Crystal & Case & Functional & Remark & ¹⁷O quadrupolar coupling constant C_Q [MHz] \\
\hline
amorphous InGaZnO4 (cooled at 3 K/ps) & O atom (bonded to 4 In and 1 Zn at 2.14 to 2.42 Å), defect-free, quenched sample 4 & r2SCAN with semicore states & such values missed their lab check; a learned potential made the glass & -2.31 \\